At the r²SCAN ΔSCF on r²SCAN+rVV10 geometries level, a surface Zn atom (bonded to 4 O, and to 2 O of the adsorbate; 1.2 Å below the adsorbate-free surface's top heavy atom) beside reacted acetylacetone (enol) (split into C5H7O2 (on Zn) and H (on O)) on hydroxylated w-ZnO(10-10), 3.0 OH_t + 3.0 OH_b + 3.0 H2O per nm² (at a coverage of 0.75/nm²) (remark: other products may be lower) shows a ΔEB(Zn 2p3/2) relative to the substrate line of 0.10 eV, an initial-state contribution to the substrate-referenced zinc 2p3/2 binding-energy shift of -0.45 eV and a final-state (screening) contribution to the Zn 2p3/2 binding energy shift from the substrate line of 0.55 eV.